DFT results

HgPtTe2Cl2 (space group P3_121) by r²SCAN+rVV10 → bulk elastic modulus 27 GPa
Al4As2S3 (space group Cmc2_1) by r²SCAN+rVV10 → bulk elastic modulus 46 GPa
Pd3Cu3Sn2 (space group P-6m2) by r2SCAN → bulk elastic modulus 143 GPa
ZrRuRhAl (space group F-43m) by r2SCAN → bulk elastic modulus 205 GPa
Cu2Ge2Te3 (space group R-3m) by r2SCAN → bulk elastic modulus 58 GPa
KAsS2 (space group C2/c) by r²SCAN+rVV10 → bulk elastic modulus 15 GPa
TaSb2 (space group C2/m) by r²SCAN+rVV10 → bulk elastic modulus 113 GPa; vs experiment: bulk modulus 131.2 GPa (monoclinic, third-order Birch-Murnaghan fit, high-pressure synchrotron XRD)
Y2HfN3 (space group C2/m) by r2SCAN → bulk elastic modulus 204 GPa